Calculated properties

When grain-boundary diffusion of P along the Σ11 (113)[1-10] symmetric tilt boundary of fcc Rh is calculated with RPBE (remark: the same calculation in r2SCAN missed its lab check), the ΔE for moving the solute from its most stable bulk Rh site to the segregation site (negative = downhill) is -0.85 eV. We ran rev-vdW-DF2//r²SCAN+rVV10 on the reaction O-H* + Si2Cl6 → O-Si(SiCl3)Cl2* + HCl (first ligand exchange; SiCl3 = trichlorosilyl) on GaN(0001) with every top Ga atom capped, three in four by OH and one in four by H2O (cell cross-section 1.05 nm² parallel to the surface) (remark: r2SCAN+rVV10 missed its lab check on barriers; a more strongly bound state lies off this path; other bonds change too; the polar slab has an unscreened field) and found that its E_a (relative to the adsorbed state) is 0.63 eV. When the band of the O-H stretch of hydrogen-bonded OH bonded to Si (one mode per cell) at the reacting site after the step O-HfCl3* + O → O-HfOCl2* + Cl (earlier: HfCl4 binds at O-H and loses Cl as HCl) on α-cristobalite SiO2(101) slab bearing 4.9 single silanols (≡Si-OH) per square nanometer of surface (cell covering 1.6 square nanometres) is calculated with PBEsol (remark: not checked against measurements; the product may have lower forms), the infrared intensity I_⊥ (per cell, field perpendicular to the surface plane) is 250 km/mol. We ran r²SCAN ΔSCF on r²SCAN+rVV10 geometries on an O atom (bonded to W, and to Al of the surface) of intact adsorbed WOCl4 on clean NiAl(110) (surface coverage 1.08 nm⁻²) (remark: not checked against measurements; partly dissociated, with a bond stretched by over 18%) and found that its BE(O 1s) + Φ(adsorbate-free surface) − BE(O 1s, O bonded to W in WOCl4 gas) is -3.53 eV, its O 1s BE shift, initial-state part (adsorbate-free surface WF added, reference: O bonded to W in gas-phase WOCl4) is -0.82 eV and its O 1s BE shift due to final-state effects, referenced to O bound to W in WOCl4 vapor (WF of the adsorbate-free surface added to the BE) is -2.71 eV. When SiH3SiH2 on the Si-terminated (112) surface of tetragonal MoSi2 bearing 1.8 C6H6 species per nm² (1.65 nm² of surface per periodic cell) is calculated with r²SCAN+rVV10//rev-vdW-DF2 (remark: the same calculation in rev-vdW-DF2 missed its lab check on clean surfaces), the formation energy w.r.t. SiH4(g) + H2(g) is -0.74 eV. We ran RPBE on rescaled r²SCAN geometries on O bound to the Si vacancy in TaSi2 (No. 180) (O coordinated by 1 Si, vacancy formation energy included, O referenced to gas-phase O2 and removed Si to elemental Si) (remark: not checked against measurements) and found that its heat of solution without zero-point correction is 0.57 eV and its dissolution energy with r2SCAN zero-point correction is 0.60 eV. We ran r²SCAN on HSE06 geometries on C on O's site next to Si on Hf's site in HfZrO4 (Pc) (polar orthorhombic phase, Hf and Zr in alternate (001) planes, charge +1, spin 1/2, on the O site with 2 Hf and 1 Zr at a mean 2.11 Å, about C1 symmetry, nucleus: O with 1 C at 1.44 Å, 1 Hf at 2.13 Å and 2 Zr at 2.26 to 2.87 Å, 1.44 Å from the atom with the most spin) (remark: in a test radical the isotropic part was over 25% off the all-electron value) and found that its isotropic ¹⁷O hyperfine constant A_iso is -18.1 MHz and its anisotropic ¹⁷O hyperfine coupling constant b (A∥ = a + 2b) is -12.4 MHz. When the band of the Hf-O stretch of OH bonded to Hf and In (mixed with the symmetric In-C stretch of CH3 bonded to In; In-O stretch of OH bonded to Hf and In; one mode per cell) at the reacting site after the step O-H* + InMe3 → O-InMe2* + CH4 on hydroxylated monoclinic HfO2(-111), with 2.3 terminal OH and 2.3 bridging OH per nm² (1.3 nm² cell) is calculated with rev-vdW-DF2 (remark: not checked against measurements; the product may have lower forms; less sure, as it couples to atoms that were held), the infrared intensity I_⊥ (per cell, field perpendicular to the surface plane) is 6.8 km/mol. We ran r²SCAN+rVV10//rev-vdW-DF2 on H2O adsorbed on the Si/Ti-terminated Ti5Si3(0001) surface (remark: the same calculation in rev-vdW-DF2 missed its lab check; run without spin, with rev-vdW-DF2's change with spin added; the program warned about an electronic state) and found that its chemisorption or physisorption energy (negative if bound) is -1.03 eV. When an O atom (bonded to 1 Ga and 2 Zn; 1.74 Å from the defect) at interstitial H (charge -1; as a hydroxyl; nearest metals Zn at 2.3 Å, Zn at 2.3 Å, Zn at 2.4 Å, Zn at 2.6 Å and Zn at 2.9 Å) in amorphous Ga-Zn oxide (Ga:Zn = 1:5) is calculated with r2SCAN (remark: such values missed their lab check; a learned potential made the glass; it may ionize in a larger cell; metals trap two of the electrons, and in HSE06 such forms are almost never as stable as charge +1; includes a lasting rearrangement of the glass), the ¹⁷O quadrupole coupling C_Q (eQV_zz/h) is 4.20 MHz and the EFG asymmetry parameter η is 0.25. When an ordered monolayer of the phosphonic acid C12H27O3P (R-PO(OH)2 → RPO3H* + H*, R = dodecyl, H* on a surface anion) on unpassivated (110) face of rutile-structured GeO2 is calculated with optB88-vdW on rev-vdW-DF2 geometries (remark: not checked against measurements; sensitive to the slab's thickness; a small difference, which magnifies errors; at one density or more, not every molecule is bonded to the surface; at one density or more, a proton has passed between the heads, so the equation gives their average form), the ΔE per added molecule (3.74 → 4.20 molecules/nm², ΔE < 0 favorable) is -2.0 eV. When an O atom (neighbours Ga at 1.81 Å (which has 4 O), Zn at 1.93 Å (4 O), Zn at 2.02 Å (5 O), Zn at 2.10 Å (5 O)) in amorphous Ga-Zn mixed oxide with a molar Ga-to-Zn ratio of 1:2 (quenched, defect-free, sample ID 3, 1 eV broadening applied, energy calibrant: measured ZnO peak) is calculated with r²SCAN with half a core hole (remark: such values missed their lab check; a learned potential made the glass), the oxygen K-edge XAS onset (0.25 Mb cross-section threshold) is 532.11 eV, the O K-edge XAS centroid (528–548 eV) is 539.40 eV, the E_peak (O K-edge XAS, peak 1 of 4) is 535.0 eV, the O K-edge absorption peak energy (2nd of 4 peaks) is 537.2 eV, the oxygen K-edge NEXAFS peak position (3rd peak out of 4) is 540.4 eV and the oxygen K-edge absorption peak energy (4th of 4 peaks) is 542.4 eV.